DFT results

Task: estimate the r²SCAN+rVV10 result for the ligand transfer F* + HCl → Cl* + HF, which hands Cl to a top Zr atom (originally bonded to 6 F) on β-ZrF4(-111) (1.80 nm² cell).
Answer: d(Cl–Zr) of the new bond in the product 2.33 Å